Calculated properties

DFT-LDA gives wurtzite-type ZnO with magnesium substituted on 16.7% of the cation sites ((0001) film, -3% epitaxial strain, one Zn₄₀Mg₈O₄₈ SQS supercell) (remark: not checked against measurements) an open-circuit longitudinal sound velocity along the c axis of 7.39 km/s. r2SCAN meta-GGA predicts that an In atom (bonded to 6 O; 3.97 Å from the defect) at interstitial H (charge -1; as H on metal; nearest metals Zn at 1.6 Å, Zn at 1.8 Å, Ga at 2.8 Å, Ga at 3.0 Å and In at 3.1 Å) in a-InGaZnO₄ obtained at a quenching rate of 3 K ps⁻¹ (remark: such values missed their lab check, which had only other elements; a learned potential made the glass; usually not the lowest form at this charge) has a ¹¹⁵In quadrupolar coupling constant C_Q of 172 MHz and a η (EFG) of 0.51.